DFT results

Task: estimate the DFT (LDA) result for the AgInBi (110) surface in F-43m, No. 216 (film 12.0 angstroms in thickness) (remark: doubtful: it includes the strain energy of another functional's geometry).
Answer: surface energy 0.6 J/m2

Q: What does MS-B86bl give for the Hf2Fe3Sn (10-10) surface in P63/mmc, No. 194 (film 13.1 angstroms in thickness) (remark: doubtful: it includes the strain energy of another functional's geometry)?
A: The surface energy is 2.4 J/m2.

Task: estimate the DFT (PBEsol) result for the Ti3NbRu4 (110) surface in P4/mmm, No. 123 (film 10.8 angstroms in thickness).
Answer: surface energy 2.7 J/m2

Task: estimate the PET-OMAD-S (machine-learned potential) result for the NbCu2 (11-20) surface in P6/mmm, No. 191 (film 10.6 angstroms in thickness).
Answer: surface energy 2.0 J/m2